BiPbAuPt (space group P3m1, trigonal) by DFT-r2SCAN => mean atomic volume 24 Å³/atom
Hg3As4O12 (space group P-31m, trigonal) by DFT-r2SCAN => mean atomic volume 14 Å³/atom
HgRb2F4 (space group I4/mmm, tetragonal) by DFT-r2SCAN => mean atomic volume 21 Å³/atom
Y2OsBr2 (space group R-3m) by rev-vdW-DF2 => mean atomic volume 27 Å³/atom